Computed values

Task: estimate the HSE06 ΔSCF on r2SCAN geometries result for Ge$_\text{Si}$–Ge$_\text{Si}$ in quartz (SiO$_{2}$) in P3$_{2}$21, No. 154 (charge 0, atom: Ge with 4 O at 1.73 to 1.74 Å, part of the defect) (remark: such values missed their lab check).
Answer: core-level Ge 2p binding-energy shift (relative to Ge on Si's site at charge 0) -0.07 eV

Q: What does BEEF-vdW + harmonic transition-state theory on rescaled rev-vdW-DF2 geometries and vibrations give for carbon ingress at the (111) face of palladium (1.7 × 10¹⁴ C atoms/cm², migration from the most favorable site no deeper than 2.15 Å to the most favorable one 2.15–4.3 Å deep)?
A: The log10 of the rate constant in s⁻¹ (200 °C) is -3.2, the log10 of the rate constant in s⁻¹ (300 °C) is -0.4 and the log10 of the rate constant in s⁻¹ (400 °C) is 1.5.

Q: What does r²SCAN give for the intrinsic stacking fault (ISF) on (111) in AlAs in F-43m, No. 216 (2×10²⁰ e⁻/cm³ in the conduction band)?
A: The expansion normal to the fault is 0.025 Å.

Task: estimate the HSE result for interstitial O in amorphous In-Ga-Zn oxide (In:Ga:Zn = 1:1:2) (at a site where it rests at charge 0 as a peroxide ion, with O bonded to Ga at 2.14 Å, Zn at 2.16 Å, In at 2.22 Å, and O bonded to Ga at 1.91 Å, Zn at 2.10 Å, Zn at 2.11 Å, Fermi level at the conduction band minimum, against ½O2) (remark: a learned potential made the glass; not checked against measurements, and a related check on crystals missed; one site in one model).
Answer: formation energy (charge 0) 1.21 eV and formation energy (charge -2) -0.53 eV

Task: estimate the LAK on r2SCAN geometries result for a Zn atom (bonded to 4 O; 2.25 Å from the defect) at interstitial H (charge -1; as a hydroxyl; nearest metals Zn at 2.3 Å, In at 2.5 Å, In at 2.6 Å, In at 2.8 Å and In at 2.8 Å) in a-InZnO (In:Zn = 1:1) (remark: such values missed their lab check; a learned potential made the glass; metals trap two of the electrons, and in HSE06 such forms are almost never as stable as charge +1; includes a lasting rearrangement of the glass).
Answer: quadrupole coupling C_Q of ⁶⁷Zn -11.9 MHz

Q: What does r2SCAN+rVV10 give for the removal of one surface atom as AlH3(g) on H-covered Al(110) at a coverage of 17.8 H atoms/nm², starting from the clean surface (lateral cell area of 0.90 nm²) (remark: not checked against measurements; a rebuilt layer, which a real surface needn't reach; an upper bound)?
A: The removal energy (at the easiest site found, with any ligands taken from the surface) is 2.14 eV.

Task: estimate the transition-state theory on rev-vdW-DF2//r2SCAN+rVV10 (no better than guessing on published processes) result for the initial uptake of (2,4-dimethylpentadienyl)(ethylcyclopentadienyl)ruthenium after the inhibitor trimethoxy(propyl)silane (100 Pa; a layer with a one-molecule gap in each cell wherever it stays) on bare TiN(100) vs. a-SiO$_{2}$, σ(OH) = 4.1 nm⁻² (precursor supplied at 10 Pa) (remark: this method missed its lab check on sticking probabilities; first steps on ideal surfaces, not a film's selectivity; one patch of a glass that a learned potential made; the limits are for a further step that takes 1 s or no time; the slab has a lower form; this approach missed its lab check on selectivity; uptake on SiO2 is rough; uptake on TiN(100) may be too high).
Answer: lower limit of log10 of the uptake rate on TiN(100) over that on SiO2 (150 °C) -10.3, lower limit of log10 of the uptake rate on TiN(100) over that on SiO2 (250 °C) -2.9, lower limit of log10 of the uptake rate on TiN(100) over that on SiO2 (350 °C) -4.1, upper limit of log10 of the uptake rate on TiN(100) over that on SiO2 (150 °C) 2.4, upper limit of log10 of the uptake rate on TiN(100) over that on SiO2 (250 °C) 1.2 and upper limit of log10 of the uptake rate on TiN(100) over that on SiO2 (350 °C) 0.0

Task: estimate the rev-vdW-DF2 result for Pt in place of one Si atom in the top plane of the Ni/Si-terminated NiSi(010) surface (axes b < a < c) (remark: this method missed its lab check on pure metals).
Answer: substitution energy (Pt taken from solid Pt, Si returned to solid Si) 0.60 eV and segregation energy (from the like site 5.0 Å deep, negative if this site is favored) -0.91 eV

Task: estimate the ωB97M-V//ωB97X-D3(BJ) result for the gas-phase dissociative electron attachment e⁻ + Zr(NMe2)(OH)2 → Zr(NMe2)(OH)⁻ + OH (remark: not checked against measurements).
Answer: thermochemical threshold energy at 0 K 5.22 eV

Q: What does ωB97M(2)//PBE0-D3(BJ) give for the gas-phase reaction cyclo[CH(CH3)CH2CH2CH2CH2CH2] → cyclo[CH2CH2CH2CH2CH2CH] + CH3?
A: The reaction enthalpy at 298 K is 379.7 kJ/mol.

Task: estimate the RPBE ΔSCF on r2SCAN+rVV10 geometries result for a C atom (in CH3; bonded to 3 H, and to 3 Mo of the surface) of the adsorbed product of the step SiMe3* → SiMe2* + Me* (earlier: SiMe3(NMe2) dissociates at its bond to NMe2) on Mo(110) (clean surface) (coverage = 0.89/nm2) (remark: its lab check passed, but had no case like this; the product may have lower forms).
Answer: core-level C 1s binding energy (from the Fermi level, calibrated to one measured line) 284.32 eV

Q: What does r²SCAN give for As-substituted 3C-SiC (F-43m, 1.56% of the Si sublattice, dopant concentration 7.6×10²⁰ cm⁻³) (periodic dopants in the neutral charge state, lattice vectors of the r2SCAN-relaxed undoped host, spin-orbit effects omitted) (remark: not checked against measurements)?
A: The Fermi level above the conduction band edge is 0.416 eV.

Q: What does binary-encounter-Bethe (BEB) theory on Hartree-Fock orbitals with an ωB97M-V threshold give for gaseous Al(SiH3)Cl (name: chloro(silyl)aluminium) (remark: not checked against measurements)?
A: The total electron-impact ionization cross section at 50 eV is 11.1 Å², the total electron-impact ionization cross section at 70 eV is 11.0 Å², the total electron-impact ionization cross section at 100 eV is 10.1 Å², the total electron-impact ionization cross section at 200 eV is 7.43 Å², the total electron-impact ionization cross section at 500 eV is 4.09 Å² and the total electron-impact ionization cross section at 1000 eV is 2.41 Å².

Q: What does rev-vdW-DF2 give for the reaction Ru(chd)(CO)3* → Ru(cyclo[CH2CHCHCHCHCH])(CO)3* + H* on Ru(0001) precovered with 10.1 O per nm² (1.59 nm² cell, chd: 1,3-cyclohexadiene) (remark: this method puts whole depositions too far uphill)?
A: The reaction energy (each species adsorbed separately) is 0.31 eV.

Q: What does ωB97M-V/SMD//B3LYP-D4 with no outer waters give for the aqueous conversion of [TiO(SO4)(H2O)4] (distorted octahedral, singlet, ligand bound by 1 sulfuryl O) to [Ti(SO4)(OH)2(H2O)3] (octahedral, singlet, ligand bound by 1 sulfuryl O) (balanced by liquid water; ligand, in any protonation state: sulfate) (remark: not checked against measurements)?
A: The standard Gibbs energy change at 25 °C is 0.4 kJ/mol.

Task: estimate the harmonic transition-state theory on rev-vdW-DF2 result for surface decomposition of AlH$_{2}$(CH$_{3}$)* to AlH(CH$_{3}$)* + H* on the Al termination of θ-CuAl$_{2}$(001) (remark: this method missed its lab check on barriers).
Answer: log10 of the forward rate constant in s⁻¹ (200 °C) 9.6, log10 of the forward rate constant in s⁻¹ (300 °C) 10.2, log10 of the forward rate constant in s⁻¹ (400 °C) 10.7, log10 of the backward rate constant in s⁻¹ (300 °C, per site at unit coverages) 11.7 and log10 of the reaction probability per collision from the gas (300 °C) 0.0

Q: What does r²SCAN give for an O atom (bonded to 1 In and 2 Ga at 1.81 to 2.08 Å) in low-density a-InGaZnO$_{4}$ (ρ = 4.75 g/cm³) (sample 4, generated by quenching, no defect introduced) (remark: such values missed their lab check; a learned potential made the glass)?
A: The quadrupole coupling C_Q of ¹⁷O is 4.04 MHz and the field-gradient asymmetry η is 0.16.

Q: What does PBEsol on HSE06 geometries give for P$_\text{Al}$ in corundum (Al$_{2}$O$_{3}$) (charge +1, spin 1/2, about C3 symmetry, nucleus: Al with 6 O at 1.82 to 2.11 Å, 3.42 Å from the atom with the most spin, mean of 3 alike) (remark: this charge is never the stable one; the isotropic part lacks core polarization)?
A: The isotropic ²⁷Al hyperfine coupling a is 8.10 MHz and the axial ²⁷Al hyperfine coupling b (A∥ = a + 2b) is 0.84 MHz.

Task: estimate the ωB97X-D3(BJ) result for gaseous GaCl2(OH2)⁻ (singlet, in loosely held pieces, anion of: aquadichlorogallium).
Answer: shortest Ga-Cl distance 2.378 Å and Ga-O distance 4.389 Å

Task: estimate the HISS result for interstitial molecular N$_{2}$ in amorphous gallium zinc oxide (Ga:Zn = 2:1) (site beside a cavity, molecular N$_{2}$ when q = 0, no metal–N bond at either end, n-type limit with E$_{F}$ at the CBM, vs. N$_{2}$ gas) (remark: a learned potential made the glass; not checked against measurements; without dispersion; one site in one model).
Answer: formation energy (charge 0) 0.46 eV

Task: estimate the PBE0-D3(BJ)//ωB97X-D3(BJ) result for the reactant complex of the gas-phase ligand exchange RhCp(CO)2 + Al(CH3)3 → Rh(CH3)(CO)2 + Al(CH3)2Cp (singlet) (remark: not checked against measurements).
Answer: enthalpy at 298 K relative to the separated reactants -52.3 kJ/mol

Task: estimate the harmonic transition-state theory on rev-vdW-DF2 result for CH$_{3}$C(CH$_{2}$)NH$_{2}$* → CH$_{3}$C(CH$_{2}$)NH* + H* on the Si-terminated NiSi$_{2}$(111) surface (remark: this method missed its lab check on barriers).
Answer: log10 of the forward rate constant in s⁻¹ (200 °C) 7.5, log10 of the forward rate constant in s⁻¹ (300 °C) 8.3, log10 of the forward rate constant in s⁻¹ (400 °C) 8.9, log10 of the backward rate constant in s⁻¹ (300 °C, per site at unit coverages) 5.3 and log10 of the reaction probability per collision from the gas (300 °C) -0.1

Q: What does TASK give for near-interface O vacancy in HfO$_{2}$/Si(001) (depth 2.6 Å in a-HfO$_{2}$ from interface 2, the lower face of Si(001), with 3 Hf nearest neighbours) (remark: one site in one model; shallow levels aren't counted; a lower structure may be missing)?
A: The stable charge across the gap of Si is 2 e.

Task: estimate the PBE0-D3(BJ)/SMD//B3LYP-D4 with no outer waters result for the aqueous equilibrium [CeF(H2O)7]²⁺ + F⁻ ⇌ [CeF2(H2O)6]⁺ + H2O (remark: the same calculation in ωB97M-V/SMD missed its lab check; the method's mean absolute error on like measurements is 8.8 log units).
Answer: log10 of the binding constant at 25 °C 15.3

Task: estimate the HSE06 (partly with r2SCAN force constants) + T-matrix and Boltzmann transport result for interstitial Na in 3C-SiC in F-43m (charge +1, no free-carrier scattering, 1e20 defects/cm³) (remark: the same calculation in r2SCAN missed its lab check on dopants that give free carriers; the defect's scattering is probably a little low).
Answer: mean phonon-defect scattering rate from the force-constant change alone (2 THz) 0.097 ns⁻¹, mean phonon-defect scattering rate from the force-constant change alone (3 THz) 0.56 ns⁻¹, mean phonon-defect scattering rate from the force-constant change alone (4 THz) 2.1 ns⁻¹, mean phonon-defect scattering rate from the force-constant change alone (6 THz) 13 ns⁻¹, mean phonon-defect scattering rate from the force-constant change alone (8 THz) 59 ns⁻¹ and mean phonon-defect scattering rate from the force-constant change alone (12 THz) 180 ns⁻¹

Task: estimate the GGA-PBEsol result for B in an interstitial site at the commensurate Al$_{3}$Sc(111)/TaN(0001) interface, TaN in the WC-type structure with Ta termination (areal solute density 1/0.87 nm⁻², commensurate 1:4 surface cells, θ = 0°, ε(TaN) = -1.6%, -1.6%) (remark: the same calculation in r2SCAN missed its lab check; an idealized interface, with no sites tried inside the TaN; the conductor would break within itself first).
Answer: Rice-Wang change in the work of separation per solute atom (negative if embrittling) (solute on the Al3Sc fracture surface) 0.04 eV

Task: estimate the r2SCAN+rVV10 result for polar orthorhombic (Pca21) HfO2 with Ba on 3.12% of the cation sites and compensating vacancies on 1.56% of the O sites ((001) film at +3% biaxial strain, one quasi-random Hf31BaO63 cell).
Answer: effective coordination number of Ba 7.0, mean bond length of Ba 2.624 Å, effective coordination number of Hf 6.3, mean bond length of Hf 2.135 Å, effective coordination number of O 3.2 and mean bond length of O 2.137 Å

Q: What does ωB97M-V//ωB97X-D3(BJ) give for gaseous TaO2Cl (name: chlorodioxotantalum) (remark: not checked against measurements)?
A: The vertical ionization energy is 10.82 eV, the adiabatic ionization energy is 10.49 eV, the vertical electron affinity is 2.62 eV, the adiabatic electron affinity is 2.77 eV and the anion vertical detachment energy is 2.98 eV.

Q: What does transition-state theory on optB88-vdW//r2SCAN+rVV10 give for the reaction [CH3O3S]* + Ru(EtCp)2 → EtCp* + [CH3O3S]Ru(EtCp) (Ru(EtCp)2 = bis(ethylcyclopentadienyl)ruthenium) at a full inhibitor layer of methanesulfonic acid (bound by MeSO3H → CH3SO3* + ½ H2; 5.4 per nm²) on bare Cu(111) slab (1.48 nm² supercell, gas pressure 10 Pa) (remark: not checked against measurements; a higher saddle may lie on the way; a surface atom is drawn up, over an unknown barrier; an inhibitor lifts off the surface, over an unknown barrier; from a constrained structure, not a true saddle; the reference layer relaxed to a lower form; the true top may be higher; with estimated vibrations)?
A: The Arrhenius activation energy of the reaction from the adsorbed state (250 °C) is 3.43 eV, the log10 of the rate constant of the reaction from the adsorbed state in s⁻¹ (250 °C) is -19.2 and the log10 of the reaction probability per collision (250 °C) is -30.4.

Task: estimate the PBEsol + Boltzmann transport with a constant mean free path result for LaSn in Cmcm, No. 63 (r2SCAN-relaxed structure, c < a < b) (remark: the same calculation in r2SCAN missed its lab check; so anisotropic that a polycrystal's value can lie far from the mean).
Answer: ordinary weak-field Hall coefficient at 295 K (negative if electron-like) (field along a) 0.531 ×10⁻¹⁰ m³/C, ordinary weak-field Hall coefficient at 295 K (negative if electron-like) (field along b) 2.99 ×10⁻¹⁰ m³/C, ordinary weak-field Hall coefficient at 295 K (negative if electron-like) (field along c) 3.67 ×10⁻¹⁰ m³/C and ordinary weak-field Hall coefficient at 295 K (negative if electron-like) (averaged over directions) 2.40 ×10⁻¹⁰ m³/C

Task: estimate the B3LYP-D4/C-PCM with 12 explicit outer waters result for aqueous [In(C4H4O4)(H2O)5]⁺ (octahedral, singlet, ligand bound by 1 carboxyl O; ligand, in any protonation state: succinate).
Answer: mean bond length from In to the ligand's carboxyl O 2.180 Å, mean bond length from In to water 2.202 Å, number of hydrogen bonds donated to the outer waters 8 and number of hydrogen bonds accepted from the outer waters 5

Task: estimate the PBE0-D3(BJ)/SMD//B3LYP-D4 with no outer waters result for the aqueous conversion of [InCl3(OH)(H2O)2]⁻ (distorted octahedral, singlet) to [InCl3(OH)(H2O)]⁻ (trigonal bipyramidal, singlet) (balanced by liquid water) (remark: not checked against measurements).
Answer: standard Gibbs energy change at 25 °C -16.1 kJ/mol